Computed values

Compound & Space group & Case & Method & Remark & ΔE_sub [eV] \\
\hline
GeO2 & C2/m, no. 12 & niobium replacing germanium (5-fold site), 1 in 12 & RPBE & doubtful: it includes the strain energy of another functional's geometry & -3.05 \\